Calculated properties

gas-phase oxidative addition MoCp(CO)(NO) + H2 → MoH2Cp(CO)(NO) / ωB97M-V//ωB97X-D3(BJ) (ωB97X-V for some structures) (remark: this method missed its lab check on activation energies) / transition-state enthalpy at 298 K (relative to the separated reactants, quintet path, step 1 of 2) 158.2 kJ/mol
gas-phase reaction HfCp2Cl2 + SiH(OSiH3)3 → HfHCp2Cl + SiCl(OSiH3)3, second reactant: a molecular model of a hydride; surface modeled: silica / ωB97M-V//ωB97X-D3(BJ) (remark: not checked against measurements; part of the path wasn't followed, so the barrier may be higher) / ΔH‡ (298 K, singlet, vs. separated reactants) 80.1 kJ/mol
gas-phase ligand-exchange reaction Co(CH2CHCH2)(CO)3 + AlCl3 → CoCl(CO)3 + Al(CH2CHCH2)Cl2 / ωB97M-V//ωB97X-D3(BJ) (ωB97X-V for some structures) (remark: not checked against measurements) / TS enthalpy at 298 K relative to separated reactants (singlet pathway, step 1 of 2) -13.6 kJ/mol
the gas-phase ligand exchange AlF3 + Zn(C2H5)2 → Al(C2H5)F2 + Zn(C2H5)F / r²SCAN-D4//ωB97X-D3(BJ) (remark: not checked against measurements; the saddle lies below the separated products; part of the path wasn't followed, so the barrier may be higher) / ΔH‡ (298 K, singlet, vs. separated reactants) -99.2 kJ/mol
gas-phase reaction HCl + Si(NH2)4 → NH3 + SiCl(NH2)3, second reactant: a molecular model of an amino group; surface modeled: silicon nitride / CCSD(T)//ωB97X-D3(BJ) (remark: not checked against measurements) / TS enthalpy at 298 K relative to separated reactants (singlet pathway, step 2 of 2) -8.9 kJ/mol
the gas-phase oxidative addition RhCl(CO) + SiH2Cl2 → Rh(SiH2Cl)Cl2(CO) / CCSD(T)//ωB97X-D3(BJ) (remark: the same calculation in ωB97M-V missed its lab check on activation energies; a lower saddle may exist; its basis overbinds saddles with such heavy atoms, so the barrier is probably too low) / TS enthalpy at 298 K relative to separated reactants (singlet pathway, step 1 of 2) -46.5 kJ/mol
exchange reaction Co(CH$_{2}$CHCH$_{2}$)(CO)$_{3}$(g) + BH$_{3}$(g) → CoH(CO)$_{3}$(g) + BH$_{2}$CH$_{2}$CHCH$_{2}$(g) / ωB97M-V//ωB97X-D3(BJ) (remark: not checked against measurements) / TS enthalpy at 298 K relative to separated reactants (singlet pathway, step 1 of 2) 42.9 kJ/mol
gas-phase oxidative addition of N$_{2}$H$_{4}$ to MoCl$_{4}$ to form Mo(NH$_{2}$)$_{2}$Cl$_{4}$ / ωB97M-V//ωB97X-D3(BJ) (remark: this method missed its lab check on activation energies) / enthalpy of the transition state at 298 K relative to the separated reactants for step 2 of 2 on the triplet pathway 63.8 kJ/mol
gas-phase ligand exchange Ru(EtCp)(dmpd) + Al(CH3)3 → Ru(dmpd)(CH3) + Al(EtCp)(CH3)2, dmpd: 2,4-dimethylpentadienyl / PBE0-D3(BJ)//ωB97X-D3(BJ) (remark: not checked against measurements) / TS enthalpy at 298 K relative to separated reactants (singlet pathway, step 1 of 2) 120.0 kJ/mol
gas-phase silylation Rh(acac)(cod) + SiH4 → Rh(SiH3)(cod) + Hacac, Hacac: acetylacetone (enol), acac: acetylacetonate, cod: 1,5-cyclooctadiene / r²SCAN-D4//ωB97X-D3(BJ) (remark: not checked against measurements) / TS enthalpy at 298 K relative to separated reactants (singlet pathway, step 2 of 2) 87.3 kJ/mol
exchange reaction MoOF$_{4}$(g) + AlH(CH$_{3}$)$_{2}$(g) → MoH(O)F$_{3}$(g) + Al(CH$_{3}$)$_{2}$F(g) / r²SCAN-D4//ωB97X-D3(BJ) (ωB97X-V for some structures) (remark: not checked against measurements) / TS enthalpy at 298 K relative to separated reactants (singlet pathway, step 2 of 2) -90.3 kJ/mol
gas-phase ligand exchange Ru(EtCp)2 + AlCl3 → Ru(EtCp)Cl + Al(EtCp)Cl2 / PW6B95-D3(BJ)//ωB97X-D3(BJ) (remark: not checked against measurements) / TS enthalpy at 298 K relative to separated reactants (singlet pathway, step 1 of 2) 39.3 kJ/mol
gas-phase oxidative addition Ru(chd)(CO)2 + HCl → RuH(chd)Cl(CO)2, chd: 1,3-cyclohexadiene / PBE0-D3(BJ)//ωB97X-D3(BJ) (remark: the same calculation in ωB97M-V missed its lab check on activation energies; part of the path wasn't followed, so the barrier may be higher; a lower saddle may exist) / TS enthalpy at 298 K relative to separated reactants (singlet pathway, step 1 of 2) -27.7 kJ/mol
gas-phase silylation Rh(C2H4)2(acac) + SiH4 → Rh(C2H4)2(SiH3) + Hacac, Hacac: acetylacetone (enol), acac: acetylacetonate / ωB97M-V//ωB97X-D3(BJ) (remark: not checked against measurements) / TS enthalpy at 298 K relative to separated reactants (singlet pathway, step 2 of 2) 106.8 kJ/mol
the gas-phase addition MoO2Br2 + HCHO → Mo(HCOO)(OH)Br2 / r²SCAN-D4//ωB97X-D3(BJ) (remark: not checked against measurements) / TS enthalpy at 298 K relative to separated reactants (singlet pathway, step 1 of 2) 53.0 kJ/mol
exchange reaction WF$_{6}$(g) + BCl$_{3}$(g) → WClF$_{5}$(g) + BCl$_{2}$F(g) / ωB97M-V//ωB97X-D3(BJ) (remark: not checked against measurements) / TS enthalpy at 298 K relative to separated reactants (singlet pathway, step 2 of 2) 59.2 kJ/mol
gas-phase protolysis Pt(CH3)3Cp + HCl → Pt(CH3)2CpCl + CH4 / PBE0-D3(BJ)//ωB97X-D3(BJ) (remark: the same calculation in ωB97M-V missed its lab check on activation energies) / TS enthalpy at 298 K relative to separated reactants (singlet pathway, step 2 of 2) 116.4 kJ/mol
exchange reaction WF$_{6}$(g) + AlI$_{3}$(g) → WF$_{5}$I(g) + AlFI$_{2}$(g) / PBE0-D3(BJ)//ωB97X-D3(BJ) (ωB97X-V for some structures) (remark: not checked against measurements; the saddle lies below the separated products; part of the path wasn't followed, so the barrier may be higher) / ΔH‡ (298 K, singlet, vs. separated reactants) 25.9 kJ/mol
the gas-phase oxidative addition Mo(CH2CHCH2)Cp(CO) + Si2H6 → Mo(CH2CHCH2)(SiH3)2Cp(CO) / ωB97M-V//ωB97X-D3(BJ) (remark: this method missed its lab check on activation energies; part of the path wasn't followed, so the barrier may be higher) / TS enthalpy at 298 K relative to separated reactants (singlet pathway, step 1 of 2) -2.8 kJ/mol
gas-phase ligand exchange Ir(acac)(CO)2 + AlCl3 → IrCl(CO)2 + Al(acac)Cl2, acac: acetylacetonate / PBE0-D3(BJ)//ωB97X-D3(BJ) (remark: not checked against measurements) / TS enthalpy at 298 K relative to separated reactants (singlet pathway, step 2 of 2) -125.3 kJ/mol
gas-phase reaction HfCp2Cl2 + HOSiH2OSiH2OH → Hf(OSiH2OSiH2OH)CpCl2 + CpH, path: direct proton transfer from the second OH; second reactant: a molecular model of a pair of neighbouring silanols; surface modeled: silica / r²SCAN-D4//ωB97X-D3(BJ) (remark: not checked against measurements; part of the path wasn't followed, so the barrier may be higher; a far lower saddle may exist) / TS enthalpy at 298 K relative to separated reactants (singlet pathway, step 2 of 2) 8.6 kJ/mol
exchange reaction Rh(CH$_{2}$CHCH$_{2}$)(CO)$_{2}$(g) + AlH$_{3}$(g) → RhH(CO)$_{2}$(g) + AlH$_{2}$(CH$_{2}$CHCH$_{2}$)(g) / r²SCAN-D4//ωB97X-D3(BJ) (remark: not checked against measurements) / TS enthalpy at 298 K relative to separated reactants (singlet pathway, step 1 of 2) -75.3 kJ/mol
gas-phase ligand exchange Ru(dmpd)2 + Al(CH3)3 → Ru(dmpd)(CH3) + Al(dmpd)(CH3)2, dmpd: 2,4-dimethylpentadienyl / r²SCAN-D4//ωB97X-D3(BJ) (remark: not checked against measurements) / TS enthalpy at 298 K relative to separated reactants (singlet pathway, step 1 of 2) 54.6 kJ/mol
gas-phase ligand exchange Ir(EtCp)(chd) + AlH3 → IrH(chd) + AlH2(EtCp), chd: 1,3-cyclohexadiene / r²SCAN-D4//ωB97X-D3(BJ) (remark: not checked against measurements) / TS enthalpy at 298 K relative to separated reactants (singlet pathway, step 1 of 2) 21.2 kJ/mol
reaction of IrCl(CO)$_{3}$ with SiH$_{4}$ to form Ir(SiH$_{3}$)(CO)$_{3}$ and HCl in the gas phase / CCSD(T)//ωB97X-D3(BJ) (remark: not checked against measurements; its basis overbinds saddles with such heavy atoms, so the barrier is probably too low) / TS enthalpy at 298 K relative to separated reactants (singlet pathway, step 2 of 2) 66.7 kJ/mol
exchange reaction Co(CH$_{2}$CHCH$_{2}$)(CO)$_{3}$(g) + Al(CH$_{3}$)$_{2}$Cl(g) → CoCl(CO)$_{3}$(g) + Al(CH$_{2}$CHCH$_{2}$)(CH$_{3}$)$_{2}$(g) / PBE0-D3(BJ)//ωB97X-D3(BJ) (remark: not checked against measurements; DFT didn't confirm the whole path) / TS enthalpy at 298 K relative to separated reactants (singlet pathway, step 1 of 2) 59.8 kJ/mol
exchange reaction NbBr$_{5}$(g) + AlH$_{3}$(g) → NbHBr$_{4}$(g) + AlH$_{2}$Br(g) / ωB97M-V//ωB97X-D3(BJ) (remark: not checked against measurements) / TS enthalpy at 298 K relative to separated reactants (singlet pathway, step 2 of 2) -112.4 kJ/mol
the gas-phase insertion GeH4 + GeH2 → GeH3GeH3 / r²SCAN-D4//ωB97X-D3(BJ) (remark: the same calculation in ωB97M-V missed its lab check on activation energies; part of the path wasn't followed, so the barrier may be higher) / ΔH‡ (298 K, singlet, vs. separated reactants) -58.2 kJ/mol
exchange reaction IrF$_{6}$(g) + Al(C$_{2}$H$_{5}$)$_{3}$(g) → Ir(C$_{2}$H$_{5}$)F$_{5}$(g) + Al(C$_{2}$H$_{5}$)$_{2}$F(g) / ωB97M-V//ωB97X-D3(BJ) (remark: not checked against measurements; strong spin-orbit coupling is left out) / transition-state enthalpy at 298 K (relative to the separated reactants, quartet path, step 1 of 2) -260.5 kJ/mol
gas-phase silylation Ir(acac)(CO)2 + SiHCl3 → Ir(SiCl3)(CO)2 + Hacac, Hacac: acetylacetone (enol), acac: acetylacetonate / PW6B95-D3(BJ)//ωB97X-D3(BJ) (remark: not checked against measurements) / TS enthalpy at 298 K relative to separated reactants (singlet pathway, step 1 of 2) 58.3 kJ/mol
gas-phase reaction SiCl(CH3)3 + Si(CH3)(OSiH3)3 → Si(CH3)4 + SiCl(OSiH3)3, second reactant: a molecular model of a methyl; surface modeled: a low-k organosilicate / PW6B95-D3(BJ)//ωB97X-D3(BJ) (remark: not checked against measurements; another of the model's groups binds in the highest saddle, which may lie too low) / TS enthalpy at 298 K relative to separated reactants (singlet pathway, step 1 of 2) 215.8 kJ/mol
gas-phase silylation Ir(CH2CHCHCH2)Cp + SiH4 → Ir(CH2CHCHCH2)(SiH3) + CpH / PW6B95-D3(BJ)//ωB97X-D3(BJ) (remark: not checked against measurements) / TS enthalpy at 298 K relative to separated reactants (singlet pathway, step 2 of 2) 111.0 kJ/mol